Calculated properties

r2SCAN run on Mo substitution for Si at the (113) TB of C54 TiSi₂, substituting on the most open Si site, one solute atom per 0.72 nm², with a the shortest axis and c the longest (remark: not checked against measurements) finished: E_seg relative to a substitutional site in bulk TiSi₂ (negative if bound) = -1.92 eV
PBEsol run on W incorporated on the Si sublattice where C54-type TiSi₂(001) coherently joins O-terminated low-quartz SiO₂(0001), 1 solute per 0.59 nm², 1:1 surface-cell coincidence, twist 0.1°, SiO₂ strain -2.9% and -3.4%, axes set so that a < b < c (remark: not checked against measurements; an idealized interface, with no sites tried inside the SiO2) finished: segregation energy at the most stable site, relative to a substitutional site in bulk TiSi₂ (negative = favorable segregation) = -1.18 eV
r2SCAN run on P substituting for Si at the coincidence interface of C54 TiSi2(001) with bcc Ta(110), substituting on the most open Si site, one solute atom per 1.18 nm², matched at 6:15 surface cells, rotated by 10.7°, Ta strained by 1.6% and 0.2%, with a the shortest axis and c the longest (remark: not checked against measurements; an idealized interface, with no sites tried inside the Ta) finished: E_seg relative to a substitutional site in bulk TiSi₂ (negative if bound) = -0.32 eV